| Formula | Space group | System | Functional | Remark | Result |
|---|---|---|---|---|---|
| TaCuZn2 | #123 | (110)-oriented surface, d_slab = 3.9 Å | MS1 | doubtful: it includes the strain energy of another functional's geometry | E_surf 1.8 J/m2 |
| Ti2Pd2Ni2InAl | P-4m2 | Li substituting for Pd, 1 in 8 | r2SCAN | - | density of states within about 0.4 eV of the Fermi energy 0.699 states/eV per atom |
| SrMoF6 | P312 | - | HSE06 | - | calculated largest eigenvalue gap in the neighborhood of the Fermi level 4.074 eV; calculated HOMO-LUMO energy gap ΔE_HL 2.280 eV; largest local magnetic moment (spin contribution) 1.298 μB |
| Tl2SnF2Br2Cl2 | C2/m | - | r2SCAN+rVV10 | - | mass density 5.731 g/cm3; average nearest-neighbour interatomic distance 2.432 angstrom; a 9.046 angstrom; unit-cell edge length b 9.801 angstrom; c-axis lattice parameter 6.803 angstrom; lattice angle β of the conventional cell 130.1 deg |
| Li2AlGaSeTe3 | #1 | - | PBEsol | - | B_0 32 GPa |
| tiemannite (HgSe) | - | P_Hg center, 1-in-16 replacement | r2SCAN | - | substitutional energy 2.5 eV |
| PdNi3 | #12 | (010)-oriented surface, d_slab = 3.9 Å | PBEsol+DMFT | - | largest screened d-shell local moment in the paramagnetic phase 0.740 μB; largest instantaneous d-shell magnetic moment 1.044 μB; mass enhancement m*/m 4.438 |
| AgNCO | #63 | Cr_Ag center, dopant: Cr, 12.5% | rVV10 | doubtful: the moment doesn't fit the electron count, so bands are partly filled on this k-mesh | total spin moment m_s of the cell 4.306 μB; largest local magnetic moment (spin contribution) 3.283 μB |
| Ta8Ru | I4/mmm | (100) surface, 9.7 Å film | r2SCAN | - | E_vac − E_F 3.9 eV |
| PbCd2SeTe2 | #8 | (010)-oriented surface, d_slab = 11.3 Å | HSE12s | - | calculated lowest direct band-gap energy E_dir 2.007 eV |
| La7Ir3 | P63mc | - | BLYP | - | density of states within about 0.4 eV of the Fermi energy 1.087 states/eV per atom |
| MoAl | #227 | (001)-oriented surface, d_slab = 6.2 Å | HSE06 | doubtful: it includes the strain energy of another functional's geometry | E_surf 2.5 J/m2 |
| ordered Sr0.5Ca0.5Te2 | #125 | - | LDA | doubtful: it includes the strain energy of another functional's geometry | formation enthalpy -1.1 eV atom⁻¹ |
| Ti3MoSi4 | #36 | (110)-oriented surface, d_slab = 11.7 Å | r2SCAN | - | E_surf 2.1 J/m2 |
| Ca8Pd5AuZn2 | #42 | - | PBEsol | - | density of states within about 0.4 eV of the Fermi energy 0.452 states/eV per atom; energy of mixing ΔE_mix (reference states: Ca4Au3Zn and Ca4Pd3Zn, both in space group Pmm2) -9.973 meV per atom |
| β1-K2ThF6 | - | O_F center (10-fold site), dopant: O, 8.33% | PBEsol | - | total spin moment m_s of the cell 1 μB; largest local magnetic moment (spin contribution) 0.837 μB |